Computed values

| Crystal | Method | Remark | Result |
|---|---|---|---|
| In0.875Al0.125P/Al0.875Ga0.125As on GaP0.6875Sb0.3125(001) | HSE06+SOC | - | conduction-band edge of the second layer above that of the first layer 0.175 eV; valence-band edge of the first layer above that of the second layer 0.065 eV; computed band gap Eg of the first layer 1.717 eV; computed band gap Eg of the second layer 1.957 eV |
| ZnS0.0625Se0.9375/AlAs on Ge(110) | HSE06+SOC | this method failed a lab check: barrier for electrons | conduction-band edge of the second layer above that of the first layer 0.180 eV |
| Ba0.5Ca0.5HfO3/BaZr0.75Ti0.25O3 heterojunction on BaZr0.75Ti0.25O3(001) | a dielectric-dependent hybrid+SOC | this method failed a lab check: barrier for electrons | conduction-band edge of the second layer above that of the first layer -1.484 eV |
| In0.75Ga0.25P/In0.125Al0.8125Ga0.0625As0.375P0.625 on GaAs(001) | HSE06+SOC | - | conduction-band edge of the second layer above that of the first layer 0.096 eV; valence-band edge of the first layer above that of the second layer 0.258 eV; computed band gap Eg of the first layer 1.615 eV; computed band gap Eg of the second layer 1.969 eV |
| β-Al0.5Ga1.5O3/β-Al0.25In0.25Ga1.5O3 heterojunction on β-Ga2O3(001) | a dielectric-dependent hybrid+SOC | - | conduction-band edge of the second layer above that of the first layer -0.346 eV; computed band gap Eg of the first layer 5.391 eV; computed band gap Eg of the second layer 5.036 eV |
| LaScO3/La0.5Y0.5Sc0.75In0.25O3 heterojunction on LaScO3(001) | a dielectric-dependent hybrid+SOC | this method failed a lab check: barrier for electrons | conduction-band edge of the second layer above that of the first layer 0.240 eV |
| Si0.15625Ge0.84375/Si0.625Ge0.3125Sn0.0625 heterojunction on Si0.25Ge0.75(110) | HSE06+SOC | - | conduction-band edge of the second layer above that of the first layer -0.258 eV; valence-band edge of the first layer above that of the second layer 0.292 eV; computed band gap Eg of the first layer 0.885 eV; computed band gap Eg of the second layer 0.919 eV |
| La0.5Bi0.5ScO3/PbSn0.25Ti0.75O3 heterojunction on PbSn0.25Ti0.75O3(001) | a dielectric-dependent hybrid+SOC | this method failed a lab check: barrier for electrons | conduction-band edge of the second layer above that of the first layer -1.138 eV |